Computed values

free-standing (111) slab of polar orthorhombic (Pca21) HfO2 with 5 cation layers, polar axis c, with 1 × (F⁻ added on the positive face and H⁺ added on the negative face) per 45 Å² cell by r2SCAN+rVV10 (remark: the same calculation in HSE06 missed its lab check; sensitive to the arrangement of H; the k-mesh can miss a band edge) → IE from the bulk valence band edge (P⁺ face) 7.94 eV, bulk-referenced ionization potential of the negatively polarized surface 6.52 eV